First-principles data

| crystal | system | functional | remark | In 3d binding energy relative to the average for indium in the defect-free film [eV] |
|---|---|---|---|---|
| InGaZnO$_4$ in a low-density amorphous state at 5.53 g/cm³ | In atom (neighbours O at 2.05, 2.11, 2.16, 2.20, 2.23 and 2.37 Å; nearest metal Zn at 2.97 Å), sample 7, generated by quenching, no defect introduced | r2SCAN ΔSCF | not checked against measurements; a learned potential made the glass | -0.07 |
| non-crystalline In–Ga–Zn oxide with [In]:[Ga]:[Zn] = 5:1:6 | In atom (neighbours O at 2.08, 2.13, 2.16 and 2.20 Å; H at 1.85 Å; nearest metal Zn at 2.81 Å; 1.85 Å from the defect) at interstitial H (charge -1; as H on metal; nearest metals In at 1.9 Å, Zn at 1.9 Å, Zn at 3.0 Å, In at 3.1 Å and In at 3.3 Å) | LAK ΔSCF on r2SCAN geometries | not checked against measurements; a learned potential made the glass; usually not the lowest form at this charge; without the cell's charged background, about 0.2 eV higher per unit of positive charge | -0.22 |